Computed values

Sb3Se4 [R-3m], Br(Se) (3-fold site), site fraction 1/16 by HSE03 => density of states within about 0.4 eV of the Fermi level 0.385 states/eV per atom
RuTa4 [I4/m], (110) surface, 5.1 Å slab by hybrid DFT (HSE06) (remark: doubtful: it includes the strain energy of another functional's geometry) => surface energy 3.50 J/m2
Ag6Pt7 [R-3m], (10-11) surface, 13.5 Å slab by DFT (r2SCAN) => work function 4.74 eV
Cd4Zn4SSe7 [P3m1], neutral Se vacancy (site 7 of 7), 48-atom cell by DFT (r2SCAN) => mean outward shift of the defect site's first shell of neighbours -0.004 Å, largest shift of a host atom 0.912 Å
Na4TlI5 [Immm], (010) surface, 9.9 Å film by r2SCAN+SOC (remark: doubtful: it includes the strain energy of another functional's geometry) => surface energy 0.11 J/m2
Pt5Ge2 [C2/c], (001) surface, 11.1 Å slab by HISS => theoretical band gap 0.00 eV
TlOCl [Pmmn], ultrathin sheet, 2-layer by r2SCAN+rVV10 => ionization potential 7.82 eV
Ta5Ti2 [I4/mmm], (100) surface, 6.5 Å slab by hybrid DFT (HSE06) (remark: doubtful: the cells may differ in a second way, such as a distortion that only some of them made, so their differences needn't come from the stated change) => work function 3.81 eV